Computed values

hydroxylated β-Ga₂O₃(010) with 5.8 terminal and 5.8 bridging OH/nm², reaction O-Sn(OMe)3* + H2O → O-Sn(OH)(OMe)2* + MeOH (co-reactant's ligand exchange; following O-H* + Sn(OMe)4 → O-Sn(OMe)3* + MeOH; the grafted Sn is bonded to two O and one OH of the surface), 1.37 nm² slab cell
functional: transition-state theory on rev-vdW-DF2//r2SCAN+rVV10
remark: r2SCAN+rVV10 missed its lab check on barriers
base-10 logarithm of the per-site rate (s⁻¹, per free site) of barrier crossing from the gas at 1 Torr and 100 °C: -3.1
base-10 logarithm of the per-site rate (s⁻¹, per free site) of barrier crossing from the gas at 1 Torr and 200 °C: -2.1
base-10 logarithm of the per-site rate (s⁻¹, per free site) of barrier crossing from the gas at 1 Torr and 300 °C: -1.5
base-10 logarithm of the per-site rate (s⁻¹, per free site) of barrier crossing from the gas at 1 Torr and 400 °C: -1.1
base-10 logarithm of the rate constant (s⁻¹) at 100 °C, with the adsorbed state as the initial state: -0.1
base-10 logarithm of the rate constant (s⁻¹) at 200 °C, with the adsorbed state as the initial state: 2.5

clean InP(110) slab, etch step CH3F(g) → CH3 (on 1 P) + F (on 1 In) (CH3F breaking its C-F bond), lateral cell area of 1.47 nm²
functional: transition-state theory on rev-vdW-DF2//r2SCAN+rVV10
remark: not checked against measurements
log10 of the rate per empty site in s⁻¹ for gas-phase reactant at 1 Torr crossing the barrier at 25 °C: -3.1
log10 of the rate per empty site in s⁻¹ for gas-phase reactant at 1 Torr crossing the barrier at 250 °C: -1.0
log10 of the rate per empty site in s⁻¹ for gas-phase reactant at 1 Torr crossing the barrier at 600 °C: 0.4
base-10 logarithm of the forward rate constant in s⁻¹ at 25 °C, with the adsorbed state as the initial state: 1.6
base-10 logarithm of the forward rate constant in s⁻¹ at 250 °C, with the adsorbed state as the initial state: 5.8
base-10 logarithm of the forward rate constant in s⁻¹ at 600 °C, with the adsorbed state as the initial state: 8.1

mono-I-terminated Ge(100)-(2×1) (one I bonded to each dimer atom), etch step (*Ge)2(*GeI)GeI + H2O(g) → (*Ge)2GeI(OH) + *GeHI (H2O breaking the Ge-Ge dimer bond), lateral cell area of 1.28 nm²
functional: transition-state theory on RPBE//r2SCAN+rVV10
remark: r2SCAN+rVV10 missed its lab check on barriers
log10 of the rate per empty site in s⁻¹ for gas-phase reactant at 1 Torr crossing the barrier at 25 °C: -39.8
log10 of the rate per empty site in s⁻¹ for gas-phase reactant at 1 Torr crossing the barrier at 250 °C: -21.8
log10 of the rate per empty site in s⁻¹ for gas-phase reactant at 1 Torr crossing the barrier at 600 °C: -12.1

α-SiO₂ (cristobalite) (101) functionalized with 4.9 OCH₃ groups per nm², etch step (*O)3Si(OCH3) + H2O(g) → (*O)2Si(OCH3)(OH) + *OH (H2O breaking the Si-O back bond), periodic slab with a lateral area of 1.63 nm²
functional: transition-state theory on RPBE//r2SCAN+rVV10
remark: r2SCAN+rVV10 missed its lab check on barriers
log10 reaction rate (s⁻¹ per free site, from gas, 1 Torr, 25 °C): -27.4
log10 reaction rate (s⁻¹ per free site, from gas, 1 Torr, 250 °C): -14.9
log10 reaction rate (s⁻¹ per free site, from gas, 1 Torr, 600 °C): -8.1

β-Si3N4(0001) with 6.0 NH2 and 6.0 NH per nm², reaction Cr(CO)6 → Cr(CO)5* + CO (neutral ligand's displacement), 1.50 nm² cell
functional: transition-state theory on HSE06-D3(BJ)//r2SCAN+rVV10
remark: not checked against measurements
base-10 logarithm of the per-site rate (s⁻¹, per free site) of barrier crossing from the gas at 1 Torr and 100 °C: -13.7
base-10 logarithm of the per-site rate (s⁻¹, per free site) of barrier crossing from the gas at 1 Torr and 200 °C: -10.5
base-10 logarithm of the per-site rate (s⁻¹, per free site) of barrier crossing from the gas at 1 Torr and 300 °C: -8.3
base-10 logarithm of the per-site rate (s⁻¹, per free site) of barrier crossing from the gas at 1 Torr and 400 °C: -6.8
base-10 logarithm of the rate constant (s⁻¹) at 100 °C, with the adsorbed state as the initial state: -7.9
base-10 logarithm of the rate constant (s⁻¹) at 200 °C, with the adsorbed state as the initial state: -3.5

fluorinated monoclinic ZrO2(-111), with 18.0 F per nm², ligand transfer F* + AlCl(CH3)2 → CH3* + AlFCl(CH3), which hands CH3 to a top Zr atom (originally bonded to 5 F and 3 O; already with 2 CH3 in place of as many F), 1.33 nm² cell
functional: transition-state theory on HSE06-D3(BJ)//r2SCAN+rVV10
remark: r2SCAN+rVV10 missed its lab check on barriers; a higher saddle may lie on the way; a surface atom is also pulled from its site; the barrier may be largely the molecule's release from another site; the products lie above the transition state; the starting surface has a lower form; the surface is metastable, as it has a lower form
log10 of the rate per empty site in s⁻¹ for gas-phase reactant at 1 Torr crossing the barrier at 350 °C: -2.0
base-10 logarithm of the forward rate constant in s⁻¹ at 150 °C, with the adsorbed state as the initial state: -6.4
base-10 logarithm of the forward rate constant in s⁻¹ at 250 °C, with the adsorbed state as the initial state: -2.8
base-10 logarithm of the forward rate constant in s⁻¹ at 350 °C, with the adsorbed state as the initial state: -0.4

H-terminated InN(0001̄), reaction GaCl(g) + H* → GaHCl* (insertion in a surface bond) at a surface N atom, 0.75 ML H coverage, 1.30 nm² surface cell
functional: transition-state theory on HSE06-D3(BJ)//r2SCAN+rVV10
remark: not checked against measurements
base-10 logarithm of the per-site rate (s⁻¹, per free site) of barrier crossing from the gas at 1 Torr and 700 °C: 2.0
base-10 logarithm of the rate constant (s⁻¹) at 400 °C, with the adsorbed state as the initial state: -1.4
base-10 logarithm of the rate constant (s⁻¹) at 550 °C, with the adsorbed state as the initial state: 1.2
base-10 logarithm of the rate constant (s⁻¹) at 700 °C, with the adsorbed state as the initial state: 3.0

Si₀.₅Ge₀.₅(100)-(2×1), with one F on each dimer atom, etch step F2(g) → F (on a further Ge) + F (on its neighbour Si and the site's own Ge), with the surface's Si-Ge (the named bond) parted (the first reaction of F2 near the Ge-Si back bond of (*Si)2(*SiF)GeF), near the site: one Si atom starts bonded to Si at 2.35, Ge at 2.39, Ge at 2.40, Ge at 2.40 Å, 1.22 nm² cell
functional: transition-state theory on HSE06-D3(BJ)//r2SCAN+rVV10
remark: r2SCAN+rVV10 missed its lab check on barriers; another bond may react more easily; one random arrangement of the alloy
log10 of the rate per empty site in s⁻¹ for gas-phase reactant at 1 Torr crossing the barrier at 25 °C: 1.0
log10 of the rate per empty site in s⁻¹ for gas-phase reactant at 1 Torr crossing the barrier at 250 °C: 1.9
log10 of the rate per empty site in s⁻¹ for gas-phase reactant at 1 Torr crossing the barrier at 600 °C: 2.6